First-principles data

At the r2SCAN+rVV10 level, a FeAl3Si2(001) [Pbcn]/Sr2ZnN2(001) [I4/mmm] stack shows a minimum distance across the interface d_min of 1.82 Å and an interface dipole of 3.52 eV.
According to r2SCAN+rVV10, a Ti3B4(001) [Immm]/TiSi2(010) [Cmcm] stack has a minimum distance across the interface d_min of 2.36 Å.